Simulation summary

Compound; Space group; Case; Method; Remark; Result
orthorhombic perovskite calcium zirconium sulfide; -; interstitial zirconium (Zr_i); DD-RSH-CAM; further charges may be stable; "(+4/+3) CTL above the VBM 1.61 eV; (+4/+3) CTL below the CBM 0.61 eV; (+3/+2) CTL above the VBM 1.81 eV; (+3/+2) CTL below the CBM 0.41 eV; (+2/+1) CTL above the VBM 2.02 eV; (+2/+1) CTL below the CBM 0.20 eV"
CsFeH3CP2O10; P21/c; -; r2SCAN with spin–orbit coupling; -; "magneto-crystalline anisotropy energy density K_MCA 0.045 MJ/m³; magnetic anisotropy energy (MAE) 0.065 meV per magnetic atom"